DFT results

At the PBEsol+D3(BJ) level, Mg2Cd4SeS4Te (Cm) (remark: doubtful: it includes the strain energy of another functional's geometry) shows a mixing enthalpy with respect to Cm Mg2Cd4Se5Te and Cm Mg2Cd4S5Te of 0.918 meV atom⁻¹.